Simulation summary

| Formula | Symmetry | System | Method | Result |
|---|---|---|---|---|
| Rh₅Ga₂As | Pbam, orthorhombic | - | DFT (r2SCAN) | theoretical density 10.85 g/cm³; E_compound − E_competing phases 12 meV atom⁻¹; E_coh per atom 5.02 eV atom⁻¹; total DOS at the Fermi energy 0.67 per eV per atom |
| YAg₂ | I4/mmm, tetragonal | - | r2SCAN+rVV10 | theoretical density 8.08 g/cm³; E_compound − E_competing phases -34 meV atom⁻¹; E_coh per atom 3.87 eV atom⁻¹; total DOS at the Fermi energy 0.38 per eV per atom |
| Hf₂Se₃ | Cc, monoclinic | - | DFT (r2SCAN) | theoretical density 8.73 g/cm³; E_compound − E_competing phases 18 meV atom⁻¹; E_coh per atom 5.51 eV atom⁻¹; total DOS at the Fermi energy 0.44 per eV per atom |
| Hf₈GeTe₇Se₃₂ | C2/m, monoclinic | - | vdW-DF-cx | theoretical density 6.62 g/cm³; E_compound − E_competing phases 55 meV atom⁻¹ |
| GaSiTe | R3̄m, rhombohedral | - | r2SCAN+rVV10 | theoretical density 4.69 g/cm³; E_compound − E_competing phases 25 meV atom⁻¹; E_coh per atom 3.70 eV atom⁻¹ |
| ZnCoFe₄O₈ | R3m, rhombohedral | - | r2SCAN+U | theoretical density 5.28 g/cm³; E_compound − E_competing phases 10 meV atom⁻¹ |
| MgZrN2 | P63/mmc | - | DFT (r2SCAN) | theoretical density 5.25 g/cm³; E_compound − E_competing phases 202 meV atom⁻¹; E_coh per atom 5.65 eV atom⁻¹ |
| TlSrCl₃ | Cmcm, orthorhombic | - | r2SCAN+rVV10 | theoretical density 4.38 g/cm³; E_compound − E_competing phases 44 meV atom⁻¹; E_coh per atom 3.86 eV atom⁻¹ |
| Mn₃Ga₉Si | P6₃/mmc, hexagonal | - | DFT (r2SCAN) | theoretical density 6.94 g/cm³; E_compound − E_competing phases 101 meV atom⁻¹; E_coh per atom 3.13 eV atom⁻¹; total DOS at the Fermi energy 0.41 per eV per atom |
| MgRhSi | Pnma, orthorhombic | - | DFT (r2SCAN) | theoretical density 5.62 g/cm³; E_compound − E_competing phases -67 meV atom⁻¹; E_coh per atom 4.69 eV atom⁻¹; total DOS at the Fermi energy 0.37 per eV per atom |
| Tl2CeAg2Te4 | C2/m | - | r2SCAN+rVV10 | theoretical density 7.77 g/cm³; E_compound − E_competing phases 2 meV atom⁻¹; E_coh per atom 3.49 eV atom⁻¹ |
| LiPuBi | P6₃/mmc, hexagonal | - | DFT (r2SCAN) | theoretical density 10.09 g/cm³; E_compound − E_competing phases -6 meV atom⁻¹; E_coh per atom 3.07 eV atom⁻¹; total DOS at the Fermi energy 1.01 per eV per atom |
| Tb2HfAl9 | P4/mmm | - | DFT (r2SCAN) | theoretical density 5.60 g/cm³; E_compound − E_competing phases 28 meV atom⁻¹; total DOS at the Fermi energy 0.23 per eV per atom |
| Sc₃AlTiGe₃O₁₄ | R3̄m, rhombohedral | spin polarization neglected | DFT (r2SCAN) | theoretical density 4.98 g/cm³; E_coh per atom 6.06 eV atom⁻¹ |
| Y2Al3 | Fdd2 | - | DFT (r2SCAN) | theoretical density 3.81 g/cm³; E_compound − E_competing phases 44 meV atom⁻¹; E_coh per atom 4.30 eV atom⁻¹; total DOS at the Fermi energy 0.72 per eV per atom |
| As₂Te₂S | R3̄m, rhombohedral | - | DFT (r2SCAN) | theoretical density 5.44 g/cm³; E_compound − E_competing phases 53 meV atom⁻¹; E_coh per atom 2.66 eV atom⁻¹ |